Calculated properties

GaPdSrZn (No. 160) by DFT (r2SCAN) => EFG tensor eigenvalue Vzz for Sr -7.38 ×10²¹ V/m², asymmetry parameter of the electric field gradient at Sr 0.00, unsigned quadrupole coupling constant (QCC) of Sr 54.4 MHz, maximum strontium nuclear quadrupole resonance (NQR) frequency 9.07 MHz, EFG tensor eigenvalue Vzz for Pd 11.9 ×10²¹ V/m², asymmetry parameter of the electric field gradient at Pd 0.00
C15H19CuN3O2 (No. 2) by hybrid DFT (HSE06) => calculated min. direct gap 2.83 eV